First-principles data

DFT-r2SCAN predicts that a neutral Sr vacancy (7-fold site) in Sr2SnS4 [Ama2] (28-atom cell) has an average outward displacement of the defect's nearest neighbors of 0.022 Å and a largest displacement of a host atom of 1.560 Å.

DFT-PBEsol gives neutral antisite tin on the germanium sublattice in trigonal CGeSiSn [P3m1] (36-atom simulation cell) an average outward displacement of the defect's nearest neighbors of 0.109 Å and a largest displacement of a host atom of 0.147 Å.

DFT (LDA) predicts that neutral antisite silver on the technetium sublattice in tetragonal AgO$_4$Tc [I4$_1$/a] (24-atom simulation cell) has an average outward displacement of the defect's nearest neighbors of 0.252 Å and a largest displacement of a host atom of 0.591 Å.

DFT-r2SCAN predicts that a neutral vacancy on the arsenic sublattice in tetragonal AsBaFZn [P4/nmm] (32-atom simulation cell) has an average outward displacement of the defect's nearest neighbors of -0.154 Å and a largest displacement of a host atom of 0.154 Å.

DFT-PBEsol gives neutral antisite nitrogen on the gallium sublattice in wurtzite GaN (36-atom simulation cell) an average outward displacement of the defect's nearest neighbors of 0.035 Å and a largest displacement of a host atom of 0.221 Å.

DFT-PBEsol predicts that a neutral Fe vacancy in Li2Fe3VO8 [P63mc] (28-atom cell) has an average outward displacement of the defect's nearest neighbors of 0.144 Å and a largest displacement of a host atom of 0.301 Å.

DFT-PBEsol predicts that a neutral Al vacancy (site 2 of 2) in AlB2As2P [P3m1] (48-atom cell) has an average outward displacement of the defect's nearest neighbors of -0.347 Å and a largest displacement of a host atom of 0.410 Å.

DFT-PBE gives a neutral vacancy on the nickel sublattice in rhombohedral CoNiSi$_4$ [R$\bar{3}$m] (24-atom simulation cell) an average outward displacement of the defect's nearest neighbors of -0.069 Å and a largest displacement of a host atom of 0.090 Å.

DFT-PBE gives the neutral Co vacancy in Mn₂CoCuSb₂ [#160] (24-atom supercell) an average outward displacement of the defect's nearest neighbors of -0.039 Å and a largest displacement of a host atom of 0.141 Å.

DFT-PBE predicts that a neutral vacancy on the arsenic sublattice in orthorhombic AsMg$_3$Sb [Pmm2] (30-atom simulation cell) has an average outward displacement of the defect's nearest neighbors of -0.020 Å and a largest displacement of a host atom of 0.214 Å.

PBE+D3(BJ) predicts that neutral antisite titanium on the hafnium sublattice in trigonal Hf$_2$S$_6$Ti [P$\bar{3}$m1] (36-atom simulation cell) has an average outward displacement of the defect's nearest neighbors of -0.075 Å and a largest displacement of a host atom of 0.077 Å.

DFT-PBE gives a neutral Cd vacancy in Li2CdGeO4 [C2221] (32-atom cell) an average outward displacement of the defect's nearest neighbors of 0.215 Å and a largest displacement of a host atom of 0.363 Å.

DFT-PBEsol gives a neutral vacancy on the copper sublattice in tetragonal CuGaI$_4$ [I$\bar{4}$] (30-atom simulation cell) an average outward displacement of the defect's nearest neighbors of -0.036 Å and a largest displacement of a host atom of 0.087 Å.

DFT-r2SCAN gives a neutral vacancy on the zinc sublattice in tetragonal As$_2$MgP$_4$Zn$_2$ [P$\bar{4}$2m] (36-atom simulation cell) an average outward displacement of the defect's nearest neighbors of 0.399 Å and a largest displacement of a host atom of 1.669 Å.

DFT-r2SCAN gives a neutral vacancy on the germanium sublattice (site 2 of 3) in trigonal ordered Sn$_{0.5}$Ge$_{0.5}$ [P3m1] (24-atom simulation cell) an average outward displacement of the defect's nearest neighbors of -0.542 Å and a largest displacement of a host atom of 2.188 Å.

DFT-PBE gives a neutral vacancy on the gallium sublattice in rhombohedral AlAsGaSb [R3m] (28-atom supercell, +0.8% in-plane biaxial strain, (0001)-oriented in the ordered crystal's frame) an average outward displacement of the defect's nearest neighbors of -0.335 Å and a largest displacement of a host atom of 0.420 Å.

DFT-PBE predicts that a neutral vacancy on the chlorine sublattice (next to 1 Ti) in rhombohedral Cl$_{12}$Cs$_4$GeTi [R$\bar{3}$m] (36-atom simulation cell) has an average outward displacement of the defect's nearest neighbors of 0.350 Å and a largest displacement of a host atom of 0.391 Å.

DFT-PBEsol gives neutral antisite aluminum on the gallium sublattice (site 2 of 2) in triclinic AlAs$_3$GaIn [P1] (24-atom simulation cell) an average outward displacement of the defect's nearest neighbors of -0.001 Å and a largest displacement of a host atom of 0.006 Å.

DFT-PBE predicts that a neutral vacancy on the silicon sublattice (next to 5 Si and 5 Ta) in monoclinic Ge$_2$Si$_4$Ta$_3$ [C2] (27-atom simulation cell) has an average outward displacement of the defect's nearest neighbors of -0.016 Å and a largest displacement of a host atom of 0.118 Å.

DFT-PBEsol predicts that a neutral N vacancy (site 1 of 4) in SnGe2Si3N8 [C2] (28-atom cell) has an average outward displacement of the defect's nearest neighbors of -0.016 Å and a largest displacement of a host atom of 0.166 Å.

DFT-PBEsol predicts that a neutral P vacancy (site 4 of 6) in Al7P6As [Cm] (42-atom cell) has an average outward displacement of the defect's nearest neighbors of -0.232 Å and a largest displacement of a host atom of 0.401 Å.

DFT-r2SCAN gives a neutral vacancy on the tellurium sublattice in rhombohedral ordered PbTe$_{0.5}$S$_{0.5}$ [R$\bar{3}$m] (28-atom simulation cell) an average outward displacement of the defect's nearest neighbors of -0.115 Å and a largest displacement of a host atom of 0.146 Å.

PBE+D3(BJ) predicts that neutral antisite tellurium on the bismuth sublattice (site 1 of 2) in orthorhombic BiSbTe$_3$ [Pmc2$_1$] (40-atom simulation cell) has an average outward displacement of the defect's nearest neighbors of -0.016 Å and a largest displacement of a host atom of 0.129 Å.

DFT-PBEsol predicts that neutral antisite germanium on the titanium sublattice (site 1 of 3) in monoclinic ordered TiGe$_{0.25}$Si$_{1.75}$ [C2] (24-atom simulation cell) has an average outward displacement of the defect's nearest neighbors of 0.109 Å and a largest displacement of a host atom of 0.174 Å.